Calculated properties

Formula, System, Theory, Remark, Core-level Co 2p3/2 binding-energy shift (relative to the substrate's own line) [eV]
bare Co(0001), "surface Co atom (bonded to 9 Co, and to C of the adsorbate; level with the adsorbate-free surface's top heavy atom) beside reacted thiophene (rearranged), coverage 1.19 per nm²", PBEsol ΔSCF on r2SCAN+rVV10 geometries, "its lab check passed, but had no case like this; other products may be lower; about the mean of a spin-split line", -0.04
"bare CoSi2(111), ending in a Si-Co-Si trilayer", "surface Co atom (bonded to 7 Si, and to C of the adsorbate; 0.4 Å below the adsorbate-free surface's top heavy atom) beside reacted CF3 (split into CF2 (on Co and Si) and F (on Si)), coverage 0.91 per nm²", RPBE ΔSCF on r2SCAN+rVV10 geometries, "its lab check passed, but had no case like this; other products may be lower", -0.04